Computed values

Within rev-vdW-DF2, CCN on Ir(111) is found to have a nearest-neighbour C_ads–Ir_surf distance of 2.03 Å, a C–C bond length in the adsorbate of 1.40 Å and a C–N bond length in the adsorbate of 1.17 Å.